Simulation summary

1. thermal ALD of Ru on Ru(10-11) using Ru(chd)(CO)3 followed by O3 and then H2, doses: 10 Pa for 2 s then 100 Pa for 10 s then 100 Pa for 10 s, with 5 s purges, chd: 1,3-cyclohexadiene: a mean-field microkinetic model on r2SCAN+rVV10//rev-vdW-DF2 (worse than guessing on published processes) (remark: this model missed its lab check; the precursor already loosens a ligand as it lands; the model has no sink for the precursor's carbon, so any that stays limits growth; no sign that the precursor is stable; saturation is unsure, as dense layers rebuild the surface) highest temperature of the ALD window (scanned from 50 to 400 °C) 100 °C
2. copper thermal ALD on Cu(111), metal precursor [CuCl]3, co-reactant Si2H6, doses: 10 Pa for 2 s then 100 Pa for 10 s, with 5 s purges: a mean-field microkinetic model on RPBE//rev-vdW-DF2 (worse than guessing on published processes) (remark: this model missed its lab check; growth may be false or begin too cold, as the functionals may put it too far downhill; some by-products' volatility is assumed; near this end, growth that counts as self-limited may still rise with the dose) highest temperature of the ALD window (scanned from 50 to 400 °C) 400 °C
3. thermal ALD of Ir on Ir(100) from Ir(hfac)(CO)2, then O3, then H2, doses: 10 Pa for 2 s then 100 Pa for 10 s then 100 Pa for 10 s, with 5 s purges, hfac: hexafluoroacetylacetonate: a mean-field microkinetic model on rev-vdW-DF2 (worse than guessing on published processes) (remark: this model missed its lab check; the model has no sink for the precursor's carbon, so any that stays limits growth; no sign that the precursor is stable; the precursor may go on decomposing, so the real window may end far lower; near this end, the outcome rests on a by-product's vapour pressure, which is very unsure; near this end, etching may be this functional's error) highest temperature of the ALD window (scanned from 50 to 400 °C) 375 °C